First-principles data

r²SCAN predicts that Sc3Mn2Si3 [Cmcm] has a maximum spin moment within an atomic sphere of 3.13 μB and an E(best non-AM order) − E(best AM order) of -93 meV per magnetic atom.

r²SCAN predicts that YRhPdAu [#47] has a mean Bader basin volume V_Bader of Y of 13.0 Å3, a mean Bader basin volume V_Bader of Rh of 18.5 Å3, a mean Bader basin volume V_Bader of Pd of 17.9 Å3 and a mean Bader basin volume V_Bader of Au of 20.3 Å3.

r²SCAN gives In4Sn5 [C2/m] an imaginary part of the interband dielectric function at 0.5 eV of 145, an imaginary part of the interband dielectric function at 0.75 eV of 84, an imaginary part of the interband dielectric function at 1 eV of 54, an imaginary part of the interband dielectric function at 1.25 eV of 45, an imaginary part of the interband dielectric function at 1.5 eV of 42 and an imaginary part of the interband dielectric function at 2 eV of 32.

r²SCAN gives La6RhIn2 [#189] a Bader partial charge averaged over La sites of 0.86 e, a Bader partial charge averaged over Rh sites of -1.95 e and a Bader partial charge averaged over In sites of -1.61 e.

r²SCAN predicts that WMn2Ni9 [#123] has a Mn–Ni nearest-neighbor distance of 2.49 Å, a shortest Ni–Ni distance of 2.52 Å and a W–Ni nearest-neighbor distance of 2.52 Å.

r2SCAN+U+rVV10 gives CsMoCl6 [#160] a Curie temperature TC of 9.8 K, a mean-field estimate of the ordering temperature of 13 K, a Curie-Weiss temperature θCW of 13 K, a bandwidth of spin-wave excitations of 10 meV, a spin-wave stiffness of 51 meV Å² and a micromagnetic exchange constant of 0.08 pJ/m.

r²SCAN gives Ba3PdAu3 [Imm2] a ρλ product along the least favorable axis of 33.2 ×10⁻¹⁶ Ω m².

r2SCAN+rVV10 predicts that Ga2TeSe2 [Cc] has a Ga 4s PDOS per atom integrated over occupied states of 1.1, a DOS-weighted average of E − E_VBM over occupied Ga 4s states of -7.20 eV, a Ga 4p PDOS per atom integrated over occupied states of 1.8, a Te 5s PDOS per atom integrated over occupied states of 1.7, a DOS-weighted average of E − E_VBM over occupied Te 5s states of -11.01 eV and a Te 5p PDOS per atom integrated over occupied states of 4.1.

HSE predicts that CuMn2(AsO4)2 [#2] has a maximum absolute site-projected moment within Mn spheres of 4.16 μB and a maximum absolute site-projected moment within Cu spheres of 0.74 μB.

r²SCAN predicts that ZrSn(PO4)2 [#12] has a Bader partial charge averaged over Zr sites of 2.80 e, a Bader partial charge averaged over Sn sites of 1.61 e, a Bader partial charge averaged over P sites of 3.88 e and a Bader partial charge averaged over O sites of -1.52 e.

r2SCAN+rVV10 predicts that SiP2S6 [#146] has a formation energy per atom of -0.35 eV per atom.

r²SCAN predicts that Ca8P5H [I-4] has an E above hull of 47 meV per atom, a cohesive energy (E_coh) of 3.81 eV per atom and a density ρ of 2.41 g/cm³.

r²SCAN gives Sc4CoPt2Zn [#166] a total magnetic moment per atom of 0.00 μB/atom.

r²SCAN gives Tb2Fe17N3 [#166] a ρλ product along the least favorable axis of 31.9 ×10⁻¹⁶ Ω m² and a degree of spin polarization of the current of 35 %.

r²SCAN predicts that Mg2TaPt9 [#123] has an absolute value of the nuclear quadrupole coupling constant of tantalum of 241 MHz and a highest pure quadrupole resonance frequency of tantalum of 51.6 MHz.

r²SCAN predicts that C9H13N3O5 [#4] has a bandgap (r2SCAN, SOC not included) of 4.49 eV.

r2SCAN+rVV10 gives CaLaAgTe3 [#11] an Ag 4d PDOS per atom integrated over occupied states of 9.9, a DOS-weighted average of E − E_VBM over occupied Ag 4d states of -4.18 eV, a La 5d PDOS per atom integrated over occupied states of 1.9, a La 4f PDOS per atom integrated over occupied states of 0.2, a DOS-weighted average of E − E_VBM over occupied La 4f states of -1.29 eV and a Te 5s PDOS per atom integrated over occupied states of 1.8.

r²SCAN predicts that stannite Cu2HgSnSe4 has a Sn 5p PDOS per atom integrated over occupied states of 2.0, a Se 4p PDOS per atom integrated over occupied states of 4.7 and a mean energy of the filled selenium 4p states measured from the Fermi level of -3.66 eV.

r2SCAN+U shifted to the HSE06 gap gives Zn2MnF6 [#146] a refractive index for 589 nm light polarised normal to the c axis of 1.50 and a refractive index at 589 nm for light polarized along c of 1.49.

r²SCAN gives Zr3Ni6Si5 [#59] a mean Bader basin volume V_Bader of Zr of 13.0 Å3, a mean Bader basin volume V_Bader of Ni of 12.9 Å3 and a mean Bader basin volume V_Bader of Si of 14.4 Å3.

r²SCAN predicts that Mg2IrGa3 [P63/mmc] has an absolute value of the nuclear quadrupole coupling constant of gallium of 32.1 MHz and a highest pure quadrupole resonance frequency of gallium of 17.3 MHz.

r²SCAN predicts that Ti7TaN8 [#225] has a Ti 3d partial density of states at the Fermi level per eV per Ti atom of 0.70, a Ta 5d partial density of states at the Fermi level per eV per Ta atom of 0.44 and a N 2p partial density of states at the Fermi level per eV per N atom of 0.10.

r2SCAN+rVV10 gives La6Bi2TeSe3 [#12] a Drude plasma energy ħΩ_p of 2.75 eV, a root-mean-square Fermi velocity of 4.54 ×10⁵ m/s, an interconnect figure of merit ρλ of 30.9 ×10⁻¹⁶ Ω m², an ωp,min of 2.68 eV, a maximum plasma energy ħω_p of 2.82 eV and a resistivity scaling figure of merit ρλ for the best axis of 30.1 ×10⁻¹⁶ Ω m².

r2SCAN+rVV10 gives silver(II) fluorosulfate [#2] an electron effective mass of 11.00 m0.